Calculated properties

| formula | symmetry | experiment | method | result |
|---|---|---|---|---|
| CsRaBiTeO6 | R-3m | - | DFT (PBEsol) | density 8.26 g/cm³ |
| La2ScZrN4 | Imma | - | r2SCAN meta-GGA | density 6.63 g/cm³; energy above competing phases 99 meV/atom; cohesive energy 6.31 eV/atom; states at Fermi level 0.18 per eV per atom |
| SrNd3Al2O7N | Amm2 | - | r2SCAN meta-GGA | density 6.74 g/cm³; energy above competing phases 11 meV/atom |
| Ca2IrCu | R3m | - | r²SCAN+rVV10 | density 5.23 g/cm³; energy above competing phases 118 meV/atom; cohesive energy 4.21 eV/atom; states at Fermi level 0.45 per eV per atom |
| ordered Rb0.5Li0.5ScO2 | P63/mmc | - | r²SCAN+rVV10 | density 4.20 g/cm³; energy above competing phases 36 meV/atom; cohesive energy 5.90 eV/atom |
| Li3LaAs2 | Pmn21 | - | r2SCAN meta-GGA | density 4.18 g/cm³; energy above competing phases 80 meV/atom; cohesive energy 3.50 eV/atom |
| Cs2Cu2SnS4 | Fddd | - | r²SCAN+rVV10 | density 3.90 g/cm³; energy above competing phases 61 meV/atom; cohesive energy 3.64 eV/atom |
| Mg5Ti2Nb2C3O6 | P63/mmc | - | r2SCAN meta-GGA | density 4.92 g/cm³; energy above competing phases 48 meV/atom; cohesive energy 6.12 eV/atom; states at Fermi level 0.14 per eV per atom |
| Li2Mg2SiTeS4 | Imm2 | - | r2SCAN meta-GGA | density 2.55 g/cm³; energy above competing phases 57 meV/atom; cohesive energy 3.76 eV/atom |
| K2Ir8BeAl5Ge2 | I4/mmm | - | r²SCAN+rVV10 | density 10.64 g/cm³; energy above competing phases 72 meV/atom; cohesive energy 5.88 eV/atom; states at Fermi level 0.38 per eV per atom |
| Hg2OCl | P-1 | Hg2OCl (terlinguaite, C2/c): density = 9.31 g/cm³ (X-ray) | r²SCAN+rVV10 | density 8.01 g/cm³; energy above competing phases 52 meV/atom; cohesive energy 1.96 eV/atom |
| LaMo2SbO9 | C2/c | - | r2SCAN meta-GGA | density 4.45 g/cm³; energy above competing phases -5 meV/atom; cohesive energy 5.72 eV/atom |
| MnFe4NiAl4 | R3m | - | r2SCAN meta-GGA | density 6.00 g/cm³; cohesive energy 4.35 eV/atom; states at Fermi level 0.609 per eV per atom |
| TiMo2B4 | Immm | - | r2SCAN meta-GGA | density 7.06 g/cm³; energy above competing phases 25 meV/atom; cohesive energy 6.55 eV/atom; states at Fermi level 0.36 per eV per atom |
| lithium titanium silicate (Li2TiSiO5) | P4/nmm | - | r2SCAN meta-GGA | density 3.11 g/cm³; energy above competing phases -16 meV/atom; cohesive energy 5.92 eV/atom |
| Hf4Ti4C5As2 | Pmma | - | r2SCAN meta-GGA | density 9.00 g/cm³; energy above competing phases 84 meV/atom; cohesive energy 6.87 eV/atom; states at Fermi level 0.36 per eV per atom |